Simulation summary

At the r2SCAN level, lutetium pyrosilicate (C2/m, No. 12) shows a conduction-band effective mass of 0.49 m_0.

At the r2SCAN level, CrNbN2 (P63/mmc, No. 194) shows a mean atomic volume of 9.9 Å3/atom.

According to r2SCAN, CoNiBeSi (F-43m, No. 216) has an α_V/3 at 300 K (r2SCAN, full QHA) of 9.8 ppm/°C and an absolute ratio of negative- to positive-Grüneisen mode contributions to thermal expansion at 300 K, calculated with r²SCAN of 0.0 %.

According to r²SCAN+rVV10, HgIn4P4S (R3m, No. 160) has a static dielectric constant ε_0 of 14.5.